## Sc6As2PSb2Bi (C2/m)
PET-MAD-S 1.6 (machine-learned potential) results
bulk modulus: 78 GPa

## monoclinic Cu1 O4 Ru1 (P21/c)
PBEsol results
bulk modulus: 180 GPa

## orthorhombic Cu1 Sc2 Y1 (Cmcm)
PBEsol results
bulk modulus: 62 GPa

## tetragonal Nb2 Rh9 Zn1 (P4/mmm)
PBEsol results
bulk modulus: 263 GPa

## Mg4La2PtAg (Amm2)
PBEsol results
bulk modulus: 57 GPa

## Hf4TiC5 (I4/m)
MACE-MPA-0 (machine-learned potential) results
bulk modulus: 269 GPa

## Al5P2AsSb2 (R3m)
PBEsol results
bulk modulus: 67 GPa

## trigonal silver aluminium sulfide (P3m1)
HSE06 results
bulk modulus: 82 GPa

## trigonal Ba3 Nb2 O9 Sn1 (P-3m1)
SevenNet-0 (machine-learned potential) results
bulk modulus: 121 GPa

## monoclinic Rh2 Y2 Zn1 (C2/c)
PET-OMat-S (machine-learned potential) results
bulk modulus: 94 GPa

## hexagonal Mn1 Ni1 Sn1 (P63/mmc)
PET-OMat-S (machine-learned potential) results
bulk modulus: 100 GPa

## monoclinic Ag1 Cu1 Ga2 Se2 Te2 (C2)
B3LYP results
bulk modulus: 44 GPa

## ZrCoGe (P4/nmm)
vdW-DF2 results
bulk modulus: 123 GPa

## tetragonal ordered SrSe0.75Te0.25 (I4/mmm)
r²SCAN results
bulk modulus: 42 GPa

## orthorhombic C4 Nb3 V3 (Amm2)
PET-MAD-S 1.6 (machine-learned potential) results
bulk modulus: 277 GPa

## cubic Ba2 Cr1 Nb1 O6 (Fm-3m)
MACE-MPA-0 (machine-learned potential) results
remark: not the ground state
bulk modulus: 150 GPa

## RbTlIn2I4 (P2/m)
HSE06 results
bulk modulus: 13 GPa

## monoclinic ordered Ta0.5Nb1.5TiC3 (C2/m)
MACE-MPA-0 (machine-learned potential) results
bulk modulus: 314 GPa

## monoclinic Co3 Fe2 Pd2 (C2/m)
PET-OMat-S (machine-learned potential) results
bulk modulus: 153 GPa

## NaMg2AlSe4 (I-42m)
PBEsol results
bulk modulus: 39 GPa

## tetragonal Ca2 Po1 Te1 (P4/mmm)
r²SCAN results
bulk modulus: 38 GPa

## V4MoSn (Amm2)
MACE-MPA-0 (machine-learned potential) results
bulk modulus: 162 GPa

## rhombohedral ordered ZnS0.25Se0.5Te0.25 (R3m)
MACE-MPA-0 (machine-learned potential) results
bulk modulus: 52 GPa

## Cu2In3GaTe8 (F222)
MACE-MPA-0 (machine-learned potential) results
remark: doubtful: it relaxed to a cell whose proportions differ from the given one's by over 8%
bulk modulus: 26 GPa